First-principles data

crystal; space group; system; method; remark; highest-frequency Γ mode without LO–TO splitting [1/cm]
Ge₂N₈Si₃Sn; Pm; uniaxial strain ε = +2% along [001]; PBE; without LO-TO splitting; 1002